r2SCAN+rVV10 predicts that 1T-MoS2 (20-21) (remark: perhaps lowered by a distortion) has a surface energy of 0.38 J/m².

r2SCAN+rVV10 gives monoclinic Ge1 Rb3 Te3 (20-1) in C2/c a surface energy of 0.34 J/m².

r²SCAN predicts that tetragonal TiBe12 (112) has a surface energy of 2.53 J/m².

r²SCAN predicts that tetragonal Ge3 Nb1 Ta4 (112) in I4/mcm has a surface energy of 1.97 J/m².

r²SCAN predicts that hexagonal Ag1 Pb1 Tm1 (11-20) in P-62m has a surface energy of 1.01 J/m².

r2SCAN+D4 predicts that orthorhombic La2 Te5 (010) in Cmcm has a surface energy of 0.14 J/m².

r²SCAN gives monoclinic Co13 Fe2 (312) in C2/m a surface energy of 2.50 J/m².

r²SCAN gives the (112) surface of HgCd4O5 in I4/m a surface energy of 0.89 J/m².